Simulation summary

ScGaO3 in P63cm, #185, wavelength: 589 by HSE06 with independent particles, at 589 nm → refractive index at 589 nm, if that lies below the direct gap, on HSE06's bands 1.94, birefringence at 589 nm, if that lies below the direct gap, on HSE06's bands 0.018
ZnSnO2 in Pbca, wavelength: 589 by HSE06 with independent particles, at 589 nm → refractive index at 589 nm, if that lies below the direct gap, on HSE06's bands 2.20, birefringence at 589 nm, if that lies below the direct gap, on HSE06's bands 0.012